Computed values

Q: What does DFT-HSE06 give for monoclinic Ba₃ZnHgP₄ (Cm) (remark: doubtful: it includes the strain energy of another functional's geometry)?
A: The energy of mixing from Ba3Zn2P4 and Ba3Hg2P4 in the C2/m structure is 8.225 meV/atom.